At the EAM (force field) level, intermetallic AgCuAl<sub>2</sub> [P-6m2, hexagonal] (remark: doubtful: it relaxed to a cell whose proportions differ from the given one's by over 8%) shows a bulk modulus K of 103 GPa.
At the PBEsol level, intermetallic TiCuCoAl [P4mm, tetragonal] shows a bulk modulus K of 161 GPa.
At the PBEsol level, bcc Mo shows a bulk modulus K of 281 GPa. Measurements on it find a bulk modulus of 261.2 GPa (bcc, polycrystal, 298 K).
At the PBEsol level, AlBAs<sub>2</sub> [R3m, rhombohedral] (-0.75% biaxial strain in the (0001) plane) shows a bulk modulus K of 95 GPa.
At the PBE level, TiSiO4 [I-4m2] (remark: doubtful: the cell's symmetry or starting geometry may have kept it from a lower structure) shows a bulk modulus K of 110 GPa.
According to PBEsol, B3 AlAs (at 4 GPa) has a bulk modulus K of 89 GPa. In the lab, AlAs (zincblende, F-43m) at ambient pressure shows a bulk modulus of 77 GPa.
According to PBEsol, NaNCO [R3m, rhombohedral] (+2.4% biaxial strain in the (0001) plane) has a bulk modulus K of 23 GPa.
At the PET-MAD-S 1.6 (machine-learned potential) level, intermetallic WV<sub>2</sub> [Fd-3m, cubic] (on the lattice of TaV2) shows a bulk modulus K of 173 GPa.
According to PBEsol, zinc-blende AlP [F-43m, cubic] (-1% biaxial strain in the (001) plane) has a bulk modulus K of 90 GPa. In experiments on unstrained AlP (F-43m), the bulk modulus is 95 GPa.
At the PBEsol level, NaTl-type GaLi shows a bulk modulus K of 48 GPa.
According to PBEsol, zinc-blende ZnS [F-43m] has a bulk modulus K of 79 GPa. In experiments on it, the bulk modulus is 75.2 GPa (sphalerite, isotropic polycrystal average).
According to MACE-MPA-0 (machine-learned potential), Ru2Ti3 [I4/mmm] has a bulk modulus K of 192 GPa.